First-principles data

| compound | system | method | remark | result |
|---|---|---|---|---|
| surface reaction Zn(C2H5)(ads) + RhCl3(ads) → Zn(C2H5)Cl(ads) + RhCl2(ads) on Rh(111) | - | harmonic transition-state theory on RPBE//rev-vdW-DF2 | only an estimate, as no saddle converged; a reactant or product has no intact minimum | log10(kf/s⁻¹) at 200 °C, per site at unit coverages 11.0; log10(kf/s⁻¹) at 300 °C, per site at unit coverages 11.3; log10(kf/s⁻¹) at 400 °C, per site at unit coverages 11.4 |
| surface reaction CH3OH(ads) + O(ads) → CH3O(ads) + OH(ads) on Ru(10-15) | - | harmonic transition-state theory on RPBE//rev-vdW-DF2 | the barrier may be too low, as DFT didn't follow the whole path | log10(kf/s⁻¹) at 200 °C, per site at unit coverages 6.4; log10(kf/s⁻¹) at 300 °C, per site at unit coverages 7.4; log10(kf/s⁻¹) at 400 °C, per site at unit coverages 8.1; lg(k_rev/s⁻¹) at 300 °C, site-normalised, unit coverages 3.6 |
| CH3CHC(O)CCHC* → CH2CHC(O)CCHC* + H* on Mo(110) | - | harmonic transition-state theory on rev-vdW-DF2 | this method missed its lab check on barriers | decadic logarithm of the forward rate coefficient in s⁻¹ at 200 °C 10.8; decadic logarithm of the forward rate coefficient in s⁻¹ at 300 °C 11.2; decadic logarithm of the forward rate coefficient in s⁻¹ at 400 °C 11.5; lg(k_rev/s⁻¹) at 300 °C, site-normalised, unit coverages 5.4 |
| (CH3)2NNH2(a) → N(CH3)2(a) + NH2(a) on fluorine-precovered iridium (111) at 11.6 F nm⁻² | 1.03 nm² of surface per periodic cell | harmonic transition-state theory on optB88-vdW//rev-vdW-DF2 | the same calculation in rev-vdW-DF2 missed its lab check on clean surfaces' barriers; may be too fast, as any rise to the separated fragments isn't counted | decadic logarithm of the forward rate coefficient in s⁻¹ at 200 °C 6.5; decadic logarithm of the forward rate coefficient in s⁻¹ at 300 °C 7.8; decadic logarithm of the forward rate coefficient in s⁻¹ at 400 °C 8.7 |
| the reaction C2H5* → CH3CH* + H* on Si-terminated tetragonal MoSi2(112) | - | harmonic transition-state theory on rev-vdW-DF2 | this method missed its lab check on barriers; the barrier may be too low, as DFT didn't follow the whole path | decadic logarithm of the forward rate coefficient in s⁻¹ at 200 °C -1.7; decadic logarithm of the forward rate coefficient in s⁻¹ at 300 °C 0.8; decadic logarithm of the forward rate coefficient in s⁻¹ at 400 °C 2.5; lg(k_rev/s⁻¹) at 300 °C, site-normalised, unit coverages 4.1 |
| the reaction SiIN(CH3)2* → N(CH3)2* + SiI* on Si/Ti-terminated C54-TiSi2(131) (axes a < b < c) | - | harmonic transition-state theory on RPBE//rev-vdW-DF2 | a bond is so stretched that an adsorbate may be little more than its pieces; the barrier may be far too high, as the path may not begin at the reactant's lowest pose | decadic logarithm of the forward rate coefficient in s⁻¹ at 200 °C -2.5; decadic logarithm of the forward rate coefficient in s⁻¹ at 300 °C 0.5; decadic logarithm of the forward rate coefficient in s⁻¹ at 400 °C 2.5 |